amorphous Ga2O3, defect-free, quenched sample 4 | r2SCAN ΔSCF (remark: such values missed their lab check; a learned potential made the glass) | change in the mean binding-energy difference O 1s less Ga 2p (relative to crystalline β-Ga2O3) -0.12 eV